Calculated properties

scission of surface-bound CH$_{2}$CH into surface-bound CH$_{2}$ and CH on the Co/Si termination of CoSi(100) | rev-vdW-DF2 (remark: not checked against measurements) | energy change of the surface reaction, each species adsorbed on its own 0.70 eV
unsupported 6-cation-layer HfO$_{2}$ (110) slab cleaved from the tetragonal P42/nmc phase, indexed on a 3.6 × 3.6 × 5.2 Å cell, with 1 × (O replaced by 2 F) on each face per 26 Å² cell | one-shot HSE06 on r²SCAN+rVV10 orbitals and geometries (remark: not checked against measurements; it may have no barrier to the lower form; only metastable; the k-mesh can miss a band edge) | electron affinity (E$_{vac}$ − bulk E$_{C}$), higher-E$_{vac}$ face 3.07 eV | E$_{ea}$ relative to the bulk conduction-band edge (face with the lower vacuum energy) 2.94 eV
gas-phase reaction Al(CH3)3 + cyclo[CH2SiH2CH2SiH2] → Al(CH2SiH2CH2SiH2CH3)(CH3)2, second reactant: a molecular model of a carbosilane ring of two Si; surface modeled: a low-k organosilicate | PBE0-D3(BJ)//ωB97X-D3(BJ) (remark: not checked against measurements; the new group bends back onto the metal, which a surface may not allow) | enthalpy change of the reaction at 298 K -120.4 kJ/mol
methyl-terminated amorphous SiO$_{2}$ with residual OH (2.8 Si-CH$_{3}$ and 1.4 OH per nm²), a model of SiOCH, reaction C4H12NSi* + NH3 → C4H14N2Si + H* at a full inhibitor layer of bis(dimethylamino)dimethylsilane (bound by SiMe2(NMe2)2 + H* → SiC4H12N* + C2H7N; 0.7 per nm²), 1.45 nm² cell, gas at 10 Pa | transition-state theory on rev-vdW-DF2//r²SCAN+rVV10 (remark: r2SCAN+rVV10 missed its lab check on layers' densities and losses; one patch of a glass that a learned potential made; the slab may have a lower form) | Arrhenius activation energy for reaction from the adsorbed state (250 °C) 1.40 eV | lg(k/s⁻¹) for the reaction starting from the adsorbed state, 250 °C -3.9 | log10 of the back-reaction rate constant in s⁻¹ at 250 °C 3.2 | activation energy from the local Arrhenius slope for gaseous product desorption at 250 °C 0.78 eV | log10 k in s⁻¹ for the product desorption step at 250 °C 11.1 | log10 of the reactive uptake coefficient at 250 °C -15.8
Zr$_{2}$Ir (No. 140), r2SCAN structure | DFT-PBEsol (remark: the lattice has imaginary phonons at 295 K in one or more functionals) | ρλ along the a axis at constant λ 14.5 ×10⁻¹⁶ Ω m² | resistivity–mean free path product for transport along c, constant-λ approximation 12.8 ×10⁻¹⁶ Ω m² | resistivity times electron mean free path (same λ for all states, from the directional mean of the conductivity) 13.9 ×10⁻¹⁶ Ω m²
a-In-Zn-O (cation ratio In:Zn = 1:2), O atom (bonded to 1 In and 3 Zn; 2.59 Å from the defect) at interstitial H (charge +1; as a hydroxyl; nearest metals Zn at 2.5 Å, Zn at 2.6 Å, In at 2.6 Å, In at 2.6 Å and Zn at 2.8 Å) | DFT-r2SCAN (remark: such values missed their lab check; a learned potential made the glass) | ¹⁷O quadrupolar coupling constant C_Q 2.16 MHz | quadrupole asymmetry parameter η 0.82
GaAs (No. 216), in biaxial tension in (110), equal strains in the plane, free along its normal | RPBE (remark: not checked against measurements) | ideal biaxial strength (first maximum of the true stress) 9.39 GPa | biaxial engineering strain ε$_{peak}$ corresponding to the peak stress 16 %
SiC (No. 186), 4H polytype, in shear on (11-22) along [-1-123], other stresses relaxed | DFT-r2SCAN | minimum Si–C distance at maximum stress among atoms that are neighbors in the unstrained crystal 1.81 angstrom | longest Si-C distance at maximum stress among pairs that are neighbours in the undeformed lattice 2.01 angstrom
freestanding (101)-oriented Hf$_{0.5}$Zr$_{0.5}$O$_{2}$ thin film 8 cation layers thick, cut from the ferroelectric orthorhombic Pca2_1 phase, polar axis c, Hf and Zr in alternate planes, with 1 × (O²⁻ added on the positive face and O²⁻ taken off on the negative face) per 37 Å² cell | r²SCAN+rVV10 (remark: not checked against measurements) | bulk energy of the parent phase with respect to monoclinic P21/c bulk 38.7 meV per cation
hydroxylated α-Al$_{2}$O$_{3}$(0001) termination with 15.3 μ-OH/nm², surface O atom (bonded to H and 2 Al, and to In of the adsorbate; donating 2 H bonds to O; 0.1 Å above the adsorbate-free surface's top heavy atom) beside the adsorbed product of the step O-H* + InMe3 → O-InMe2* + CH4, coverage 0.73 per nm² | r²SCAN on r²SCAN+rVV10 geometries (remark: the product may have lower forms) | net Bader charge of the oxygen atom in the ground state -1.49 e | Bader charge on core-ionised O, counting the hole's positive charge -1.09 e
Pca2₁ ZrO$_{2}$ with 6.25% Al on cation sites, compensated by vacancies on 1.56% of O sites, (001) film at -2% biaxial strain, one quasi-random Zr30Al2O63 cell | r²SCAN+rVV10 | crystal density 6.035 g/cc | effective phonon frequency of the polar modes 296 cm-1
bare W(110) surface, reaction Hf(NMe2)4 → C8H23HfN4* + H* (by C-H scission; Hf(NMe2)4 = tetrakis(dimethylamido)hafnium) at a full inhibitor layer of butanethiol (bound by BuSH → C4H9* + S* + ½ H2; 2.7 per nm²), less one molecule per cell,, 1.48 nm² cell, gas at 10 Pa | transition-state theory on rev-vdW-DF2//r²SCAN+rVV10 (remark: not checked against measurements; an unconfirmed saddle; assumes that the H is carried off; with estimated vibrations) | base-10 logarithm of the per-site net rate in s⁻¹ at 150 °C, assuming no competing reactions 0.1 | base-10 logarithm of the per-site net rate in s⁻¹ at 250 °C, assuming no competing reactions -1.2 | base-10 logarithm of the per-site net rate in s⁻¹ at 350 °C, assuming no competing reactions -2.1